| Compound | Symmetry | System | Functional | Remark | Formation enthalpy [eV] |
|---|---|---|---|---|---|
| Rh4Zn2SnSi | P4/mmm | neutral Rh vacancy, 32-atom cell, from the pure elements | r²SCAN | - | 1.35 |
| Ta2NbSb | No. 131 | neutral Nb antisite on the Ta site (Nb_Ta), 32-atom cell, chemical potentials of the pure elements | GGA-PBEsol | - | -0.26 |
| Ge2Sb4STe7 | No. 8 | neutral S antisite on the Ge site (S_Ge) (6-fold site), 42-atom cell, chemical potentials of the pure elements | r²SCAN+rVV10 | doubtful: it includes the strain energy of another functional's geometry | 1.00 |
| MgAg2Sn | No. 123 | neutral Sn antisite on the Ag site (Sn_Ag), 32-atom cell, chemical potentials of the pure elements | GGA-PBEsol | - | 0.62 |
| Nb2WMo | P4/mmm | neutral Nb vacancy, 32-atom cell, from the pure elements | r²SCAN | - | 4.97 |
| GaAl3P2As2 | No. 156 | neutral As antisite on the P site (As_P) (next to 4 Al), 32-atom cell, chemical potentials of the pure elements | vdW-DF3-opt1 | - | 0.30 |
| Ca3Cu2Zn2P4 | No. 164 | neutral missing P atom (v_P) (3-fold site), 33-atom cell, chemical potentials of the pure elements | r²SCAN | - | 4.61 |
| Ba4Mg2RhCu | No. 187 | neutral Mg antisite on the Cu site (Mg_Cu), 32-atom cell, chemical potentials of the pure elements | r²SCAN | - | 0.50 |
| Sc2ZrAl6 | No. 191 | neutral Al antisite on the Sc site (Al_Sc), 54-atom cell, chemical potentials of the pure elements | HSE | doubtful: it includes the strain energy of another functional's geometry | 1.98 |
| Li2MgTiO4 | No. 119 | neutral missing O atom (v_O) (6-fold site), 40-atom cell, chemical potentials of the pure elements | GGA-PBEsol | doubtful | 5.87 |
| LaNiO3 | No. 74 | neutral missing O atom (v_O) (5-fold site), 40-atom cell, chemical potentials of the pure elements | r²SCAN+rVV10 | doubtful: it includes the strain energy of another functional's geometry | 2.80 |
| Al6PAs3Sb2 | No. 156 | neutral missing As atom (v_As) (site 1 of 3), 48-atom cell, chemical potentials of the pure elements | SOGGA | - | 2.98 |